Computed values

Task: estimate the HSE result for a gold interstitial defect (Au_i) in zinc blende InP (charge state +1) (remark: rough, as an atom is too loosely held to be harmonic).
Answer: on-site force constant of Au (softest direction) 1.5 eV/Å², on-site force constant of Au (intermediate direction) 6.0 eV/Å² and on-site force constant of Au (stiffest direction) 6.0 eV/Å²